RPBE ΔSCF on r2SCAN+rVV10 geometries run on gaseous ethanol (EtOH), C atom (bonded to 3 H and C), isolated molecule finished: core-level C 1s binding energy (from the vacuum level, calibrated to one measured line) = 290.71 eV, core-level C 1s binding-energy shift (relative to C bonded to 4 H in gaseous CH4) = -0.13 eV
r2SCAN ΔSCF on r2SCAN+rVV10 geometries run on non-crystalline Al2O3 carrying 7.2 OH per nm² of surface, C atom (bonded to 3 H and Si) of intact adsorbed SiMeCl3, coverage 0.90 per nm² (remark: its lab check passed, but had no case like this; one small patch, and a learned potential made the glass; the surface is metastable, as it has a lower form; at best metastable, as a reacted form is lower; a bond of the surface opens) finished: core-level C 1s binding energy (from the vacuum level of the adsorbate-free surface, calibrated to one measured line) = 289.11 eV
HSE06 ΔSCF on r2SCAN+rVV10 geometries run on bare amorphous InGaZnO4, C atom (bonded to 3 H and Zn, and to Zn of the surface) of intact adsorbed ZnMe2, coverage 0.86 per nm² (remark: its lab check passed, but had no case like this; one small patch, and a learned potential made the glass; at best metastable, as a reacted form is lower) finished: core-level C 1s binding energy (from the vacuum level of the adsorbate-free surface, calibrated to one measured line) = 290.33 eV
PBEsol ΔSCF on r2SCAN+rVV10 geometries run on non-crystalline SiO2 carrying 4.1 OH per nm² of surface, C atom (in C9H24HfN3; bonded to 2 H, N and C; one of 3 alike) of the adsorbed product of the step O-H* + Hf(NEtMe)4 → O-Hf(NEtMe)3* + HNEtMe, coverage 0.69 per nm² (remark: its lab check passed, but had no case like this; one small patch, and a learned potential made the glass; the surface is metastable, as it has a lower form; the product may have lower forms) finished: core-level C 1s binding energy (from the vacuum level of the adsorbate-free surface, calibrated to one measured line) = 291.10 eV
HSE06 ΔSCF on r2SCAN+rVV10 geometries run on gaseous N,N'-diisopropyl-N'',N''-dimethylguanidine (Hguan), C atom (bonded to 3 H and C; C-C 1.52 Å; one of 2 alike), isolated molecule finished: core-level C 1s binding energy (from the vacuum level, calibrated to one measured line) = 289.91 eV, core-level C 1s binding-energy shift (relative to C bonded to 4 H in gaseous CH4) = -0.93 eV
PBEsol ΔSCF on r2SCAN+rVV10 geometries run on gaseous triethoxyarsine (As(OEt)3), C atom (bonded to 2 H, O and C; one of 3 alike), isolated molecule (remark: its lab check passed, but lacked some of these elements) finished: core-level C 1s binding energy (from the vacuum level, calibrated to one measured line) = 291.98 eV, core-level C 1s binding-energy shift (relative to C bonded to 4 H in gaseous CH4) = 1.14 eV
r2SCAN ΔSCF on r2SCAN+rVV10 geometries run on bare (110) face of RuAl, C atom (bonded to H, 2 C and Ru; one of 8 alike) of intact adsorbed RuCp2, coverage 1.00 per nm² (remark: its lab check passed, but had no case like this; at best metastable, as a reacted form is lower; the hole is probably overscreened in this small cell; a charge-transfer final state, so the main line may lie higher) finished: core-level C 1s binding energy (from the Fermi level, calibrated to one measured line) = 285.31 eV
RPBE ΔSCF on r2SCAN+rVV10 geometries run on gaseous dimethoxydimethylsilane (SiMe2(OMe)2), C atom (bonded to 3 H and O; one of 2 alike), isolated molecule finished: core-level C 1s binding energy (from the vacuum level, calibrated to one measured line) = 292.05 eV, core-level C 1s binding-energy shift (relative to C bonded to 4 H in gaseous CH4) = 1.20 eV
RPBE ΔSCF on r2SCAN+rVV10 geometries run on gaseous acetylacetone (enol) (Hacac), C atom (bonded to 3 H and C; C-C 1.50 Å), isolated molecule finished: core-level C 1s binding energy (from the vacuum level, calibrated to one measured line) = 290.80 eV, core-level C 1s binding-energy shift (relative to C bonded to 4 H in gaseous CH4) = -0.04 eV
r2SCAN ΔSCF on r2SCAN+rVV10 geometries run on gaseous (1,3-cyclohexadiene)(methylcyclopentadienyl)iridium (Ir(MeCp)(chd)), C atom (bonded to H, 2 C and Ir; C-C 1.44 Å, C-Ir 2.18 Å; one of 2 alike), isolated molecule (remark: its lab check passed, but lacked some of these elements) finished: core-level C 1s binding energy (from the vacuum level, calibrated to one measured line) = 289.94 eV, core-level C 1s binding-energy shift (relative to C bonded to 4 H in gaseous CH4) = -0.90 eV, initial-state part of the C 1s shift (relative to C bonded to 4 H in gaseous CH4) = 0.93 eV, final-state (screening) part of the C 1s shift (relative to C bonded to 4 H in gaseous CH4) = -1.83 eV
r2SCAN ΔSCF on r2SCAN+rVV10 geometries run on bare Mo(110) slab, C atom (bonded to H and 2 C, and to 2 Mo of the surface) of intact adsorbed CoCp2, coverage 0.89 per nm² (remark: its lab check passed, but had no case like this; partly dissociated, with a bond stretched by over 18%) finished: core-level C 1s binding energy (from the Fermi level, calibrated to one measured line) = 284.09 eV
HSE06 ΔSCF on r2SCAN+rVV10 geometries run on gaseous methoxo(methyl)bis(methylcyclopentadienyl)hafnium (Hf(MeCp)2Me(OMe)), C atom (bonded to H, 2 C and Hf; C-C 1.42 Å, C-Hf 2.50 Å; one of 4 alike), isolated molecule (remark: its lab check passed, but lacked some of these elements) finished: core-level C 1s binding energy (from the vacuum level, calibrated to one measured line) = 289.83 eV, core-level C 1s binding-energy shift (relative to C bonded to 4 H in gaseous CH4) = -1.01 eV
PBEsol ΔSCF on r2SCAN+rVV10 geometries run on Ir(111) with a quarter monolayer of O adsorbed at fcc hollows in a (2×2) pattern, C atom (bonded to 2 H and 2 C; one of 2 alike) of intact adsorbed BuSH, coverage 0.98 per nm² (remark: its lab check passed, but had no case like this; the hole is probably overscreened in this small cell) finished: core-level C 1s binding energy (from the Fermi level, calibrated to one measured line) = 284.41 eV
PBEsol ΔSCF on r2SCAN+rVV10 geometries run on gaseous triethylaluminium (AlEt3), C atom (bonded to 3 H and C; one of 3 alike), isolated molecule (remark: its lab check passed, but lacked some of these elements) finished: core-level C 1s binding energy (from the vacuum level, calibrated to one measured line) = 290.37 eV, core-level C 1s binding-energy shift (relative to C bonded to 4 H in gaseous CH4) = -0.47 eV
PBEsol ΔSCF on r2SCAN+rVV10 geometries run on bare W(110) slab, C atom (in C4H4; bonded to H and 2 C, and to 2 W of the surface) of reacted thiophene (split into C4H4 (on W) and S (on W)), coverage 0.88 per nm² (remark: its lab check passed, but had no case like this; other products may be lower) finished: core-level C 1s binding energy (from the Fermi level, calibrated to one measured line) = 284.45 eV
r2SCAN ΔSCF on r2SCAN+rVV10 geometries run on AlN(10-10), with one NH2 on each top Al and one H on each top N, C atom (in CH5AlN; bonded to 3 H and Al) of the adsorbed product of the step N-AlMe2* + NH3 → N-AlMe(NH2)* + CH4 (earlier: AlMe3 monomer binds at N-H and loses Me as CH4), coverage 1.08 per nm² (remark: its lab check passed, but had no case like this; the product may have lower forms) finished: core-level C 1s binding energy (from the vacuum level of the adsorbate-free surface, calibrated to one measured line) = 287.85 eV
r2SCAN ΔSCF on r2SCAN+rVV10 geometries run on gaseous methylamine (MeNH2), C atom (bonded to 3 H and N), isolated molecule finished: core-level C 1s binding energy (from the vacuum level, calibrated to one measured line) = 291.61 eV, core-level C 1s binding-energy shift (relative to C bonded to 4 H in gaseous CH4) = 0.77 eV, initial-state part of the C 1s shift (relative to C bonded to 4 H in gaseous CH4) = 0.96 eV, final-state (screening) part of the C 1s shift (relative to C bonded to 4 H in gaseous CH4) = -0.19 eV
PBEsol ΔSCF on r2SCAN+rVV10 geometries run on bare, distorted (100) surface of cubic TaN, C atom (bonded to 3 H and Al, and to Ta of the surface; one of 2 alike) of intact adsorbed AlMe3, coverage 0.65 per nm² (remark: its lab check passed, but had no case like this; the thin slab distorts; the surface is metastable, as it has a lower form; the slab is probably too thin, so it may be 0.4 eV off) finished: core-level C 1s binding energy (from the Fermi level, calibrated to one measured line) = 284.64 eV
HSE06 ΔSCF on r2SCAN+rVV10 geometries run on clean monoclinic HfO2(001) slab, C atom (in CH3O; bonded to 3 H and O) of reacted MeOH (split into CH3O (on Hf) and H (on O)), coverage 0.95 per nm² (remark: its lab check passed, but had no case like this; the surface is metastable, as it has a lower form; other products may be lower) finished: core-level C 1s binding energy (from the vacuum level of the adsorbate-free surface, calibrated to one measured line) = 291.79 eV
RPBE ΔSCF on r2SCAN+rVV10 geometries run on bare Rh(111) slab, C atom (in CH; bonded to H, and to 3 Rh of the surface) of reacted CH2 (split into CH (on Rh) and H (on Rh)), coverage 1.01 per nm² (remark: other products may be lower) finished: core-level C 1s binding energy (from the Fermi level, calibrated to one measured line) = 283.46 eV
PBEsol ΔSCF on r2SCAN+rVV10 geometries run on β-Si3N4(0001) surface with 6.0 NH2 and 6.0 NH groups per nm², C atom (in C10H24N3W; bonded to 3 H and N; one of 2 alike) of the adsorbed product of the step N-H* + W(NtBu)2(NMe2)2 → N-W(NtBu)2(NMe2)* + HNMe2, coverage 0.67 per nm² (remark: its lab check passed, but had no case like this; the product may have lower forms) finished: core-level C 1s binding energy (from the vacuum level of the adsorbate-free surface, calibrated to one measured line) = 289.82 eV
HSE06 ΔSCF on r2SCAN+rVV10 geometries run on gaseous (1,5-cyclooctadiene)(ethylcyclopentadienyl)iridium (Ir(EtCp)(cod)), C atom (bonded to 2 H and 2 C; C-C 1.53 Å; one of 4 alike), isolated molecule (remark: its lab check passed, but lacked some of these elements) finished: core-level C 1s binding energy (from the vacuum level, calibrated to one measured line) = 289.85 eV, core-level C 1s binding-energy shift (relative to C bonded to 4 H in gaseous CH4) = -0.99 eV
HSE06 ΔSCF on r2SCAN+rVV10 geometries run on silicon (100) surface (2×1) whose dimers each carry one hydrogen atom and one OH group, with all the groups on the same side of the row, C atom (bonded to 3 H and Al; one of 2 alike) of intact adsorbed AlMe2Cl, coverage 0.85 per nm² (remark: its lab check passed, but had no case like this) finished: core-level C 1s binding energy (from the vacuum level of the adsorbate-free surface, calibrated to one measured line) = 287.90 eV
r2SCAN ΔSCF on r2SCAN+rVV10 geometries run on bare Si0.5Ge0.5(100), with buckled dimers (p(2×2)), C atom (bonded to H, N and C; one of 2 alike) of intact adsorbed pyridine, coverage 0.82 per nm² (remark: one random arrangement of the alloy; less sure, as electrons probably drifted into a level that the hole pulls down) finished: core-level C 1s binding energy (from the vacuum level of the adsorbate-free surface, calibrated to one measured line) = 290.85 eV